Calculated properties

Crystal & Symmetry & System & Functional & Remark & Result \\
\hline
individual Au atom on an uncovered InP(110) substrate & - & - & r2SCAN+rVV10 & - & distance to the nearest P atom (at its lowest site) 2.36 Å; height above the clean surface's outermost atom (at its lowest site) 0.65 Å; Bader charge (at its lowest site) -0.31 e; magnitude of its Hirshfeld spin moment (at its lowest site) 0.29 μB \\
monoclinic HfO$_{2}$ & P2$_{1}$/c, #14 & $\mathrm{Sr_{Hf}}$-$\mathrm{H_{i}}$, charge 0, spin 1/2, about C1 symmetry, nucleus: O with 1 O at 2.08 Å and 4 Hf at 2.18 to 2.44 Å, 2.08 Å from the atom with the most spin & HSE & this charge is never the stable one & net p spin on the atom (in its PAW sphere) 0.351 electrons \\
gaseous SbBr & - & name: antimony monobromide & G0W0@ωB97X-D3(BJ)//ωB97X-D3(BJ) & not checked against measurements & binding energy of occupied level 7 (counted from the highest, with levels of like energy grouped) 24.1 eV \\
α-cristobalite SiO$_{2}$(101) with 4.9 single Si-OH groups per nm² & - & reaction O-W(NtBu)2(NMe2)* + O3 → O-W(NtBu)2(NMeCH2-OOOH)* (oxidant's insertion; following O-H* + W(NtBu)2(NMe2)2 → O-W(NtBu)2(NMe2)* + HNMe2; the grafted W is bonded to one O of the surface), 1.63 nm² cell & HSE06-D3(BJ)//r2SCAN+rVV10 & not checked against measurements; a higher saddle may lie on the way; a lower path may exist; one determinant describes ozone poorly & transition-state energy (relative to the separated reactants) 0.01 eV; reverse barrier 2.08 eV \\
COOH on PF$_{3}$-precovered Ir(111) (2.9 PF$_{3}$/nm²) & - & 1.03 nm² cell & RPBE//rev-vdW-DF2 & the same calculation in rev-vdW-DF2 missed its lab check on clean surfaces & formation energy (against H2O(g), CH4(g) and H2(g)) 1.87 eV; change in adsorption energy from the clean surface (positive if weaker) -0.02 eV \\
wurtzite Al0.75Sc0.25N with Zr on 6.25% of the cation sites and compensating vacancies on 2.08% of the cation sites & - & (0001) film at 0% biaxial strain, one quasi-random Al32Sc12Zr3N48 cell, lowest unconstrained path found for polarization reversal in 48 formula units & r2SCAN+rVV10 & not checked against measurements & switching barrier 57.1 meV per formula unit \\
[Ti(H$_{3}$SiO$_{4}$)(OH)$_{5}$]2- + H$_{4}$SiO$_{4}$ = [TiO(H$_{3}$SiO$_{4}$)$_{2}$(OH)$_{2}$]2- + 2 H$_{2}$O (aqueous) & - & ligand, in any protonation state: silicate & LC-ωPBE-D3(BJ)/SMD//B3LYP-D4 with no outer waters & not checked against measurements, and ωB97M-V/SMD's mean absolute error on binding constants is 9.3 log units & log10 of the equilibrium constant at 25 °C 10.6 \\
TaN & P-6m2 & interstitial I, most stable site, I takes a site of N and pushes that atom out, I next to 4 N and 6 Ta, host N displaced off the lattice sites, I taken from HI with release of H2 & RPBE on rescaled r2SCAN geometries & not checked against measurements; the small cell strains the interstitial, raising its energy & solution energy (without zero-point energy) 15.44 eV; solution energy (with zero-point energy from r2SCAN) 15.49 eV \\
a-Ga-Zn-O (cation ratio Ga:Zn = 2:1) & - & O atom (bonded to 2 Ga and 1 Zn; 3.93 Å from the defect) at interstitial H (charge -1; as a hydroxyl; nearest metals Zn at 2.4 Å, Ga at 2.4 Å, Ga at 2.4 Å, Zn at 2.5 Å and Ga at 2.6 Å) & r²SCAN & not checked against measurements; a learned potential made the glass; metals trap two of the electrons; includes a lasting rearrangement of the glass; without the cell's charged background, about 0.2 eV higher per unit of positive charge; with the core hole its sign may differ & initial-state O 1s binding-energy shift (relative to its element's mean in the defect-free film) -0.37 eV; initial-state O 1s binding-energy shift (relative to the same atom without the defect) 0.06 eV \\
Ce-doped antipolar orthorhombic Pbca HfO$_{2}$ with 12.5% of the cation sites occupied by Ce & - & clamped to the polar phase's (001) plane at -2% biaxial strain, in its own lowest orientation, one quasi-random Hf28Ce4O64 cell & GGA-PBEsol & not checked against measurements & shortest edge of the pseudocubic cell 4.970 Å; middle edge of the pseudocubic cell 5.160 Å; longest edge of the pseudocubic cell 5.269 Å \\
surface step Ru(acac)3* + H* → Ru(acac)2* + Hacac* on the ruthenium (10-15) surface & - & Hacac: acetylacetone (enol), acac: acetylacetonate & r2SCAN+rVV10//rev-vdW-DF2 & the same calculation in rev-vdW-DF2 missed its lab check; the path may rise further; the barrier may be far too high, as the path may not begin at the reactant's lowest pose; only an estimate, as no saddle converged & activation barrier from the separately adsorbed reactants 0.54 eV \\
BN & F-43m, #216 & point defect $\mathrm{Mg_{B}}$, charge +1, spin 1, about C3v symmetry & DD-PBE0 on HSE06 geometries & probably depends on the cell's size & net spin on all the B atoms -0.03 electrons; net spin on all the Mg atoms 0.04 electrons; net spin on all the N atoms 1.99 electrons \\
cubic Y$_{2}$O$_{3}$ & - & $\mathrm{Hf_{Y}}$-$\mathrm{Zr_{Y}}$, charge +1, spin 1/2, on the Y site with 6 O at a mean 2.28 Å and the Y site with 6 O at a mean 2.28 Å, about C1 symmetry, nucleus: Hf with 6 O at 2.09 to 2.13 Å, part of the defect, 4.04 Å from the atom with the most spin & PBEsol on HSE06 geometries & hardly checked against measurements for such a metal; the isotropic part lacks core polarization & isotropic ¹⁷⁷Hf hyperfine coupling a 27.9 MHz; axial ¹⁷⁷Hf hyperfine coupling b (A∥ = a + 2b) 0.23 MHz \\
a-In-Ga-O (cation ratio In:Ga = 2:1) & - & O atom (bonded to 4 In; 3.13 Å from the defect) at interstitial H (charge -1; as a hydroxyl; nearest metals Ga at 2.6 Å, In at 2.7 Å, In at 2.7 Å, In at 2.8 Å and Ga at 3.0 Å) & r²SCAN & not checked against measurements; a learned potential made the glass; it may ionize in a larger cell; metals trap two of the electrons, and in HSE06 such forms are almost never as stable as charge +1; without the cell's charged background, about 0.2 eV higher per unit of positive charge; with the core hole its sign may differ & initial-state O 1s binding-energy shift (relative to its element's mean in the defect-free film) 0.19 eV; initial-state O 1s binding-energy shift (relative to the same atom without the defect) -0.14 eV \\
6-atom Ti nanocluster on a bare rutile TiO$_{2}$(110) support & - & lowest form found, unreacted with the surface & HSE06+D3(BJ)//r2SCAN+rVV10 & the same calculation in r2SCAN+rVV10 missed its lab check; the intact adatom is only metastable; a larger cell may hold a lower, longer shape; rests on an intact structure that is metastable against reacting with the surface; the program warned about an electronic state; depends on the slab's thickness & binding energy per atom against isolated adatoms (positive if bound) -0.32 eV \\
hydroxylated β-Ga$_{2}$O$_{3}$(010) (5.8 terminal OH/nm², 5.8 bridging OH/nm²) & - & C atom (in C4H10Ga; bonded to 2 H, C and Ga; C-C 1.54 Å, C-Ga 1.97 Å) of the adsorbed product of the step O-H* + GaEt3 → O-GaEt2* + C2H6, coverage 0.73 per nm² & r2SCAN ΔSCF on r2SCAN+rVV10 geometries & its lab check passed, but had no case like this; the product may have lower forms & core-level C 1s binding energy (from the vacuum level of the adsorbate-free surface, calibrated to one measured line) 288.47 eV \\
gaseous HfPhCl3 & - & name: trichloro(phenyl)hafnium & G0W0@ωB97X-D3(BJ)//ωB97X-D3(BJ) & not checked against measurements & binding energy of occupied level 1 (counted from the highest, with levels of like energy grouped) 9.5 eV; binding energy of occupied level 2 (counted from the highest, with levels of like energy grouped) 10.3 eV; binding energy of occupied level 3 (counted from the highest, with levels of like energy grouped) 11.8 eV; binding energy of occupied level 4 (counted from the highest, with levels of like energy grouped) 12.1 eV; binding energy of occupied level 5 (counted from the highest, with levels of like energy grouped) 12.4 eV; binding energy of occupied level 6 (counted from the highest, with levels of like energy grouped) 12.6 eV \\
Ge(100)-(2×1):H,SH (one of each per dimer, SH at the same end of every dimer in a row) & - & band of the S-H stretch of SH bonded to Ge (one mode per cell), 1.3 nm² cell & GGA-PBEsol & - & harmonic wavenumber 2578 cm-1 \\
the reaction C2* → 2 C* on Al-terminated D023-ZrAl3(110) & - & - & r2SCAN+rVV10//rev-vdW-DF2 & not checked against measurements & reaction energy (each species adsorbed separately) 0.22 eV \\
Co & Fm-3m, #225 & in shear on (111) along [11-2], other stresses relaxed & GGA-PBEsol & - & stiffness of the softest long-wavelength acoustic wave (at 7% shear strain) 45.6 GPa \\
amorphous InGaZnO$_{4}$ & - & In atom (with a share of the trapped electrons; neighbours O at 2.10, 2.12, 2.18 and 2.34 Å; nearest metal In at 2.93 Å; 1.58 Å from the defect) at an O vacancy with one H 4.2 Å away (charge -1; as H on metal; the missing O was bonded to 2 In, 1 Ga and 1 Zn; the metals nearest to the vacant site are In at 1.6 Å, In at 2.0 Å, Zn at 2.2 Å, Ga at 3.3 Å and Ga at 3.4 Å) & HSE06 ΔSCF on r2SCAN geometries & not checked against measurements; a learned potential made the glass; metals trap two of the electrons, and in HSE06 such forms are almost never as stable as charge +1; without the cell's charged background, about 0.2 eV higher per unit of positive charge & core-level In 3d binding-energy shift (relative to its element's mean in the defect-free film) -0.50 eV \\
gaseous VCl3(NiPr2)⁻ & - & triplet, anion of: trichloro(diisopropylamido)vanadium & ωB97X-D3(BJ) & - & V-Cl distance (center to ligand) 2.285 Å; V-N distance 1.846 Å; smallest Cl-V-Cl angle 107 degrees; largest Cl-V-Cl angle 116 degrees; smallest Cl-V-N angle 108 degrees; largest Cl-V-N angle 110 degrees \\
diamond cubic Si & Fd-3m & Pt on Si's site next to Sn on Si's site, in its lowest form at each charge & r²SCAN & - & relaxation volume (charge +1, Fermi level at the valence band top) 10.6 Å³; relaxation volume (charge +1, Fermi level at the conduction band bottom) 7.8 Å³; slope of the formation energy with tensile biaxial strain in the (001) plane (charge +1, Fermi level at the valence band top, minimum over orientations) -122 meV/%; slope of the formation energy with tensile biaxial strain in the (001) plane (charge +1, Fermi level at the valence band top, maximum over orientations) -61 meV/%; slope of the formation energy with tensile strain under uniaxial stress along [110] (charge +1, Fermi level at the valence band top, minimum over orientations) -106 meV/%; slope of the formation energy with tensile strain under uniaxial stress along [110] (charge +1, Fermi level at the valence band top, maximum over orientations) -9 meV/% \\
HfSiO4 & I41/amd & N on O's site next to P on Si's site, charge +1, spin 1/2, about Cs symmetry, nucleus: Si with 4 O at 1.62 to 1.63 Å, 4.05 Å from the atom with the most spin & HSE & the isotropic part lacks core polarization & isotropic ²⁹Si hyperfine coupling a 1.05 MHz; axial ²⁹Si hyperfine coupling b (A∥ = a + 2b) -0.19 MHz \\
formation of GeH$_{3}$ and CHF$_{3}$ from GeH$_{4}$ and CF$_{3}$ via gas-phase abstraction & - & - & PBE0-D3(BJ)//ωB97X-D3(BJ) & the same calculation in ωB97M-V missed its lab check on activation energies & activation enthalpy at 298 K (from separated reactants, doublet path) 0.7 kJ/mol \\
near-interface oxygen vacancy in the HfO$_{2}$/Ga-terminated GaAs(001) stack & - & 2.3 Å into the amorphous HfO2 from interface 2, the lower cation-terminated (001) face of GaAs against HfO2, at a site bonded to 3 Hf, Fermi level at the VBM of GaAs, against O2 molecules & r²SCAN & one site in one model; not checked against measurements & formation energy (charge 0) 6.98 eV \\
Nb$_{3}$Al & Pm-3n, #223 & freestanding 0.98 nm thick membrane with (100) surface orientation, made, 7 atomic layers, both faces Al/Nb-terminated, 300 K, current along the more conductive in-plane <100> axis & r²SCAN & not checked against measurements; magnetic here, unlike the bulk, perhaps spuriously; functionals differ widely on its moments & ballistic conductance per width 5.03 G₀/nm; ballistic conductance per cross-sectional area 0.399 ×10¹⁵ S/m²; ratio to the bulk's ballistic conductance per area 0.414; ratio to the bulk's conductivity (at the same constant relaxation time) 0.283; share of the ballistic conductance in the majority spin channel 54 % \\
Bi/K co-doped perovskite SrZrO$_{3}$ (1 Bi_Sr + 1 K_Sr per 8 f.u.) & - & lowest arrangement found, stress-free, space group P1, pseudocubic axes a ≤ b ≤ c & GGA-PBEsol & not checked against measurements; functionals give different space groups; includes local shifts around the defects & mean polar displacement of Zr along a 0.019 Å; mean polar displacement of Zr along b 0.018 Å; mean polar displacement of Zr along c 0.022 Å \\
4H-SiC & - & pair made of a beryllium substitutional on silicon and a vanadium substitutional on silicon, 4H polytype, charge -2, spin 1/2, on the hexagonal site of Si and the quasi-cubic site of Si, about Cs symmetry, nucleus: Si with 4 C at 1.85 to 1.89 Å, 2.96 Å from the atom with the most spin, mean of 2 alike & r2SCAN on HSE06 geometries & the isotropic part lacks core polarization & isotropic ²⁹Si hyperfine coupling a -31.1 MHz; axial ²⁹Si hyperfine coupling b (A∥ = a + 2b) -1.49 MHz \\
a-In-Zn-O (cation ratio In:Zn = 1:1) & - & Zn atom (bonded to 4 O; 2.85 Å from the defect) at an O vacancy holding two H (charge +2; as one H on metal and a hydroxyl; the missing O was bonded to 3 In and 1 Zn; nearest metals Zn at 1.8 Å, In at 2.2 Å, In at 2.3 Å, In at 2.8 Å and In at 3.0 Å) & HSE06 on r2SCAN geometries & such values missed their lab check; a learned potential made the glass & quadrupole coupling C_Q of ⁶⁷Zn 11.3 MHz \\
cubic GaP & - & $\mathrm{Cd_{Ga}}$-$\mathrm{Va_{P}}$, charge +1, spin 1/2, about Cs symmetry, nucleus: Ga with 3 P at 2.31 to 2.32 Å, 4.3 Å from the atom with the most spin & PBEsol on HSE06 geometries & this charge is never the stable one; the isotropic part lacks core polarization & isotropic ⁶⁹Ga hyperfine coupling a 23.1 MHz; axial ⁶⁹Ga hyperfine coupling b (A∥ = a + 2b) 24.0 MHz \\
CO$_{2}$(ads) → CO(ads) + O(ads) over CO-precovered (8.6 per nm²) Ni/Si-terminated NiSi(111) & - & 1.16 nm² cell & optB88-vdW//rev-vdW-DF2 & the same calculation in rev-vdW-DF2 missed its lab check on clean surfaces' barriers; the layer rearranges into a higher form than its reference, and a lower one may exist; the surface itself rearranges & reverse activation barrier from the separately adsorbed products 0.72 eV \\